DFT results

HSE06 predicts that Ta on Ga's site in zinc-blende GaAs [F-43m] (in its lowest form at each charge) has a transition level above the valence band top at a hydrostatic volume change of -1.5% (+2/+1) of 0.139 eV, a transition level above the valence band top at a hydrostatic volume change of +1.5% (+2/+1) of 0.179 eV, a transition level above the valence band top at -2% biaxial strain in the (001) plane in the most favourable orientation (+2/+1) of 0.007 eV, a transition level above the valence band top at +2% biaxial strain in the (001) plane in the most favourable orientation (+2/+1) of 0.021 eV, a transition level above the valence band top at -1% strain under uniaxial stress along [110] in the most favourable orientation (+2/+1) of 0.082 eV and a transition level above the valence band top at +1% strain under uniaxial stress along [110] in the most favourable orientation (+2/+1) of 0.128 eV.
HSE06 predicts that Be on Si's site next to interstitial F in 4H-SiC [P63mc] (in its lowest form at each charge) (remark: not checked against measurements) has a transition level above the valence band top at a hydrostatic volume change of -1.5% (0/-1) of 1.039 eV, a transition level above the valence band top at a hydrostatic volume change of +1.5% (0/-1) of 1.072 eV, a transition level above the valence band top at -2% biaxial strain in the (001) plane (0/-1) of 0.819 eV, a transition level above the valence band top at +2% biaxial strain in the (001) plane (0/-1) of 1.188 eV and a transition level above the valence band top at -1% strain under uniaxial stress along [100] in the most favourable orientation (0/-1) of 0.967 eV.
HSE06 predicts that Ti on Hf's site next to a vacancy of O in HfSiO4 [I41/amd] (in its lowest form at each charge) (remark: the supercell may bias an open shell's anisotropy; its two charges lie on unlike sites or axes; not checked against measurements) has a transition level above the valence band top at a hydrostatic volume change of -1.5% (+2/+1) of 3.006 eV, a transition level above the valence band top at a hydrostatic volume change of +1.5% (+2/+1) of 2.870 eV, a transition level above the valence band top at -2% biaxial strain in the (001) plane (+2/+1) of 3.022 eV, a transition level above the valence band top at +2% biaxial strain in the (001) plane (+2/+1) of 2.835 eV, a transition level above the valence band top at -1% strain under uniaxial stress along [100] in the most favourable orientation (+2/+1) of 2.979 eV and a transition level above the valence band top at +1% strain under uniaxial stress along [100] in the most favourable orientation (+2/+1) of 2.931 eV.
HSE06 predicts that Au on Si's site next to interstitial vanadium (V, which isn't a vacancy) in diamond cubic Si [Fd-3m] (in its lowest form at each charge) (remark: the spin is unsure) has a transition level above the valence band top at a hydrostatic volume change of -1.5% (+1/0) of 0.290 eV, a transition level above the valence band top at a hydrostatic volume change of +1.5% (+1/0) of 0.305 eV, a transition level above the valence band top at -2% biaxial strain in the (001) plane in the most favourable orientation (+1/0) of 0.331 eV, a transition level above the valence band top at +2% biaxial strain in the (001) plane in the most favourable orientation (+1/0) of 0.181 eV, a transition level above the valence band top at -1% strain under uniaxial stress along [110] in the most favourable orientation (+1/0) of 0.245 eV and a transition level above the valence band top at +1% strain under uniaxial stress along [110] in the most favourable orientation (+1/0) of 0.251 eV.
HSE06 predicts that the (Sc_Hf–V_O) defect complex in hafnium(IV) oxide [#29] (in its lowest form at each charge) (remark: the supercell may bias an open shell's anisotropy; its two charges lie on unlike sites or axes; not checked against measurements) has a transition level above the valence band top at a hydrostatic volume change of -1.5% (0/-1) of 4.313 eV, a transition level above the valence band top at a hydrostatic volume change of +1.5% (0/-1) of 4.347 eV, a transition level above the valence band top at -2% biaxial strain in the (001) plane (0/-1) of 4.373 eV, a transition level above the valence band top at +2% biaxial strain in the (001) plane (0/-1) of 4.287 eV, a transition level above the valence band top at -1% strain under uniaxial stress along [100] (0/-1) of 4.323 eV and a transition level above the valence band top at +1% strain under uniaxial stress along [100] (0/-1) of 4.333 eV.
HSE06 gives the (Ta_Zr–Hᵢ) defect complex in monoclinic zirconium(IV) oxide (in its lowest form at each charge) (remark: the pair may not be bound; not checked against measurements) a transition level above the valence band top at a hydrostatic volume change of -1.5% (+2/0) of 3.751 eV, a transition level above the valence band top at a hydrostatic volume change of +1.5% (+2/0) of 3.756 eV, a transition level above the valence band top at -2% biaxial strain in the (001) plane (+2/0) of 3.881 eV, a transition level above the valence band top at +2% biaxial strain in the (001) plane (+2/0) of 3.684 eV, a transition level above the valence band top at -1% strain under uniaxial stress along [100] (+2/0) of 3.778 eV and a transition level above the valence band top at +1% strain under uniaxial stress along [100] (+2/0) of 3.710 eV.
HSE06 gives the (Y_Al–Hᵢ) defect complex in alpha-aluminum(III) oxide [#167] (in its lowest form at each charge) (remark: not checked against measurements) a transition level above the valence band top at a hydrostatic volume change of -1.5% (+1/-1) of 5.287 eV, a transition level above the valence band top at a hydrostatic volume change of +1.5% (+1/-1) of 5.233 eV, a transition level above the valence band top at -2% biaxial strain in the (001) plane (+1/-1) of 5.306 eV, a transition level above the valence band top at +2% biaxial strain in the (001) plane (+1/-1) of 5.008 eV, a transition level above the valence band top at -1% strain under uniaxial stress along [100] in the most favourable orientation (+1/-1) of 5.279 eV and a transition level above the valence band top at +1% strain under uniaxial stress along [100] in the most favourable orientation (+1/-1) of 5.225 eV.
HSE06 gives the (Sc_Al–Nᵢ) defect complex in w-aluminium nitride (in its lowest form at each charge) (remark: not checked against measurements) a transition level above the valence band top at a hydrostatic volume change of -1.5% (+1/0) of 1.708 eV, a transition level above the valence band top at a hydrostatic volume change of +1.5% (+1/0) of 1.768 eV, a transition level above the valence band top at -2% biaxial strain in the (001) plane (+1/0) of 1.769 eV, a transition level above the valence band top at +2% biaxial strain in the (001) plane (+1/0) of 1.678 eV, a transition level above the valence band top at -1% strain under uniaxial stress along [100] in the most favourable orientation (+1/0) of 1.787 eV and a transition level above the valence band top at +1% strain under uniaxial stress along [100] in the most favourable orientation (+1/0) of 1.726 eV.